NPTe (space group P1) by r²SCAN+rVV10 => net magnetization 0.00 Bohr magnetons per atom
AlAs₄Ca₃La (space group Pbam) by r2SCAN meta-GGA => atomic volume 26.2 Å^3/atom